Simulation summary

Within RPBE//rev-vdW-DF2, CCO(a) → CO(a) + C(a) on the molybdenum (321) surface (remark: not checked against measurements) is found to have a surface reaction energy ΔE, each adsorbate in its own cell of 0.00 eV.
The reaction O-H* + HfCl4 → O-HfCl3* + HCl at a full inhibitor layer of bis(dimethylamino)dimethylsilane (bound by SiMe2(NMe2)2 + H* → SiC4H12N* + C2H7N; 1.7 per nm²), less one molecule per cell, on amorphous HfO2 with 6.7 OH per nm² (1.19 nm² cell) was studied in optB88-vdW//r²SCAN+rVV10 (remark: not checked against measurements; one patch of a glass that a learned potential made), where its ΔE_rxn (separated reactants → separated products) equals -1.23 eV.
the reaction Ru(hfac)(CO)* → Ru(hfac)* + CO* on Ru(0001) (hfac: hexafluoroacetylacetonate) was studied in RPBE//rev-vdW-DF2 (remark: this method puts whole depositions too far uphill), where its surface reaction energy ΔE, each adsorbate in its own cell equals 0.11 eV.
cleavage of bromine from surface-bound AlBrCl2, with AlCl2 and Br both staying adsorbed, on Al3Ti(110) terminated by aluminum was studied in r²SCAN+rVV10//rev-vdW-DF2 (remark: this method puts whole depositions too far uphill), where its surface reaction energy ΔE, each adsorbate in its own cell equals 0.16 eV.
The reaction EtOH → C2H5O* + H* (by C-H scission, with further changes of bonds; EtOH = ethanol) on clean TiSi2(001) with the C54 structure (lateral cell area: 1.57 nm²) was studied in rev-vdW-DF2//r²SCAN+rVV10 (remark: not checked against measurements; other bonds change too; the slab has a lower form), where its adsorbed-product state energy with respect to the isolated reactants equals -0.10 eV.
Within RPBE//rev-vdW-DF2, *CH2CCHCH + *O → *CHCHCCH + *OH on Rh(111) (remark: not checked against measurements) is found to have a surface reaction energy ΔE, each adsorbate in its own cell of 0.30 eV.
The reaction Cl* + H* → HCl(g) (recombinative desorption) at neighbouring atoms of two dimers in one row (Si-Cl and Si-H) on otherwise H-covered Si(001)-2×1, with one Ge atom in the nearest like top site that isn't bonded to the site (2.36 nm² cell) was studied in RPBE//r²SCAN+rVV10 (remark: not checked against measurements), where its net reaction energy to the desorbed, separated products equals 2.75 eV, its energy of reaction to the adsorbed products (desorption not included) equals 2.83 eV and its product desorption energy equals -0.08 eV.
Within optB88-vdW//rev-vdW-DF2, the splitting of adsorbed SiCl2CH3 into adsorbed SiClCH3 and one chlorine adatom on the silicon-terminated (10-11) plane of hexagonal MoSi2 (remark: not checked against measurements) is found to have a surface reaction energy ΔE, each adsorbate in its own cell of -0.67 eV.
Within r²SCAN+rVV10//rev-vdW-DF2, the conversion of adsorbed Al(CH3)2Cl2 and adsorbed RuCl(CO)3 into adsorbed Ru(CH3)Cl(CO)3 and adsorbed Al(CH3)Cl2 on Al-terminated RuAl(100) (remark: this method puts whole depositions too far uphill) is found to have a surface reaction energy ΔE, each adsorbate in its own cell of 0.87 eV.
AlHCl* → AlH* + Cl* on W(110) was studied in r²SCAN+rVV10//rev-vdW-DF2 (remark: this method puts whole depositions too far uphill), where its surface reaction energy ΔE, each adsorbate in its own cell equals 0.03 eV.
Within RPBE//rev-vdW-DF2, CH3N(CH)NH2* dissociation into CH3NCH* and NH2* on Co(0001) (remark: not checked against measurements) is found to have a surface reaction energy ΔE, each adsorbate in its own cell of -1.59 eV.
the dissociation of Al(CH3CH(CH2)CH3)3F* into Al(CH3CH(CH2)CH3)2F* and CH3CH(CH2)CH3* on Al/Ir-terminated IrAl(110) was studied in optB88-vdW//rev-vdW-DF2 (remark: this method puts whole depositions too far uphill; a bond is so stretched that an adsorbate may be little more than its pieces), where its surface reaction energy ΔE, each adsorbate in its own cell equals -0.92 eV.